## UTa5Si3 (C222, No. 21)
PBE results
largest atom-resolved magnetic moment: 1.51 μB
volume magnetization μ_0M: 0.00 T
abs(P(E_F)): 0.0 %
FM stabilisation energy against the most favourable competing order: -1 meV per magnetic atom

## K3Cu3AuF12 (C2/c, No. 15)
r2SCAN results
largest atom-resolved magnetic moment: 0.73 μB
volume magnetization μ_0M: 0.00 T

## La2AlCrO6 (Fm-3m, No. 225)
r2SCAN results
largest atom-resolved magnetic moment: 2.31 μB
volume magnetization μ_0M: 0.00 T
FM stabilisation energy against the most favourable competing order: -14 meV per magnetic atom

## KNiO2 (C2/m)
r²SCAN+U results
largest atom-resolved magnetic moment: 1.04 μB
volume magnetization μ_0M: 0.00 T
FM stabilisation energy against the most favourable competing order: -6 meV per magnetic atom

## Ba5Ni5O14 (P-3m1, No. 164)
r²SCAN+U results
remark: the magnetic order is undecided
largest atom-resolved magnetic moment: 1.68 μB
volume magnetization μ_0M: 0.00 T
FM stabilisation energy against the most favourable competing order: 0.0 meV per magnetic atom

## Cu2ZnO4 (Fd-3m, No. 227)
r²SCAN+rVV10 results
largest atom-resolved magnetic moment: 1.04 μB
volume magnetization μ_0M: 0.67 T
FM stabilisation energy against the most favourable competing order: 3 meV per magnetic atom

## B2 MnZn (Pm-3m, No. 221)
r2SCAN results
largest atom-resolved magnetic moment: 3.82 μB
volume magnetization μ_0M: 0.00 T
abs(P(E_F)): 0.0 %
FM stabilisation energy against the most favourable competing order: -26.7 meV per magnetic atom
experiment: Mn0.50Zn0.50 (alloy, β1, CsCl type, Pm-3m): ordered moment 3.4 μB (for Mn, canted, total Mn moment, neutron diffraction)

## Mn2I3F (C2, No. 5)
r²SCAN+U+rVV10 results
largest atom-resolved magnetic moment: 4.00 μB
volume magnetization μ_0M: 0.00 T
FM stabilisation energy against the most favourable competing order: -17 meV per magnetic atom

## sodium trifluoromanganate (P1, No. 1)
HSE06 results
largest atom-resolved magnetic moment: 4.28 μB
volume magnetization μ_0M: 0.58 T
FM stabilisation energy against the most favourable competing order: -8 meV per magnetic atom

## LaRuI (P63/mmc)
r²SCAN+rVV10 results
largest atom-resolved magnetic moment: 0.52 μB
volume magnetization μ_0M: 0.06 T
abs(P(E_F)): 36 %
FM stabilisation energy against the most favourable competing order: -1 meV per magnetic atom

## Cr2H5 (C2/c, No. 15)
r2SCAN results
largest atom-resolved magnetic moment: 2.23 μB
volume magnetization μ_0M: 0.00 T
FM stabilisation energy against the most favourable competing order: -58.3 meV per magnetic atom

## RbGdO2 (R-3m, No. 166)
HSE06 results
largest atom-resolved magnetic moment: 6.89 μB
volume magnetization μ_0M: 0.00 T
FM stabilisation energy against the most favourable competing order: -2 meV per magnetic atom

## U3P3S (Cc, No. 9)
r2SCAN results
largest atom-resolved magnetic moment: 2.13 μB
volume magnetization μ_0M: 0.56 T
abs(P(E_F)): 100 %
FM stabilisation energy against the most favourable competing order: 31 meV per magnetic atom

## Ta2VO6 (Pnnm, No. 58)
r2SCAN results
largest atom-resolved magnetic moment: 2.03 μB
volume magnetization μ_0M: 0.00 T
FM stabilisation energy against the most favourable competing order: -35 meV per magnetic atom

## CePr2I2Br5 (I4/mmm, No. 139)
r²SCAN+U results
remark: 4f moments left out
largest atom-resolved magnetic moment: 1.44 μB
volume magnetization μ_0M: 0.00 T
abs(P(E_F)): 0.0 %
FM stabilisation energy against the most favourable competing order: -5.7 meV per magnetic atom

## L21 Ti2MnAl
r2SCAN results
largest atom-resolved magnetic moment: 0.85 μB
volume magnetization μ_0M: 0.01 T
abs(P(E_F)): 18 %

## La5Pb3 (P63/mcm)
r2SCAN results
largest atom-resolved magnetic moment: 0.36 μB
volume magnetization μ_0M: 0.12 T
abs(P(E_F)): 72 %
FM stabilisation energy against the most favourable competing order: 16 meV per magnetic atom

## GdCo2Be2 (I4/mmm, No. 139)
r2SCAN results
largest atom-resolved magnetic moment: 7.18 μB
volume magnetization μ_0M: 0.91 T
abs(P(E_F)): 20 %
FM stabilisation energy against the most favourable competing order: -55.7 meV per magnetic atom

## Na4AgHgF8 (I4/mmm)
r2SCAN results
largest atom-resolved magnetic moment: 0.47 μB
volume magnetization μ_0M: 0.00 T
FM stabilisation energy against the most favourable competing order: -42 meV per magnetic atom

## vanadium(II) oxide (Cmcm, No. 63)
r²SCAN+U+rVV10 results
largest atom-resolved magnetic moment: 2.13 μB
volume magnetization μ_0M: 0.00 T
FM stabilisation energy against the most favourable competing order: -442.4 meV per magnetic atom

## Rb3Mn2Br7 (I4/mmm)
r2SCAN results
largest atom-resolved magnetic moment: 4.44 μB
volume magnetization μ_0M: 0.00 T
FM stabilisation energy against the most favourable competing order: -50 meV per magnetic atom

## Li2MnOS (Imma, No. 74)
r2SCAN results
largest atom-resolved magnetic moment: 3.77 μB
volume magnetization μ_0M: 0.00 T
FM stabilisation energy against the most favourable competing order: -219 meV per magnetic atom

## ScFeC2 (P4/nmm, No. 129)
r2SCAN results
largest atom-resolved magnetic moment: 2.14 μB
volume magnetization μ_0M: 0.00 T
abs(P(E_F)): 0.0 %
FM stabilisation energy against the most favourable competing order: -73 meV per magnetic atom

## La2Fe3Co2Ni12 (R-3m, No. 166)
r2SCAN results
largest atom-resolved magnetic moment: 2.91 μB
volume magnetization μ_0M: 0.84 T
abs(P(E_F)): 48 %
FM stabilisation energy against the most favourable competing order: 68.2 meV per magnetic atom

## Tc2MnSn (Fm-3m, No. 225)
r2SCAN results
largest atom-resolved magnetic moment: 3.38 μB
volume magnetization μ_0M: 0.24 T
abs(P(E_F)): 79 %
FM stabilisation energy against the most favourable competing order: 6 meV per magnetic atom

## Ca2NiCoO6 (P2_1/c, No. 14)
r2SCAN results
remark: the magnetic order is undecided
largest atom-resolved magnetic moment: 0.92 μB
volume magnetization μ_0M: 0.00 T
FM stabilisation energy against the most favourable competing order: -2.8 meV per magnetic atom

## Fe5CoB2 (Amm2, No. 38)
r2SCAN results
largest atom-resolved magnetic moment: 3.01 μB
volume magnetization μ_0M: 2.14 T
abs(P(E_F)): 2 %
FM stabilisation energy against the most favourable competing order: 18 meV per magnetic atom

## cubic BaVO3
r2SCAN results
largest atom-resolved magnetic moment: 0.87 μB
volume magnetization μ_0M: 0.19 T
abs(P(E_F)): 100 %

## La2Co3I (P-3m1, No. 164)
r2SCAN results
remark: the magnetic order is undecided
largest atom-resolved magnetic moment: 2.00 μB
volume magnetization μ_0M: 0.00 T
abs(P(E_F)): 0.0 %
FM stabilisation energy against the most favourable competing order: -1 meV per magnetic atom

## Sr2LuWO6 (C2/m, No. 12)
r²SCAN+U results
largest atom-resolved magnetic moment: 0.42 μB
volume magnetization μ_0M: 0.00 T
FM stabilisation energy against the most favourable competing order: -16 meV per magnetic atom

## CaMnSi2O6 (C2, No. 5)
r2SCAN results
largest atom-resolved magnetic moment: 4.19 μB
volume magnetization μ_0M: 0.00 T
FM stabilisation energy against the most favourable competing order: -17 meV per magnetic atom

## Fe3WN4 (Pmn2_1, No. 31)
r²SCAN+rVV10 results
largest atom-resolved magnetic moment: 3.16 μB
volume magnetization μ_0M: 0.00 T
FM stabilisation energy against the most favourable competing order: -102.3 meV per magnetic atom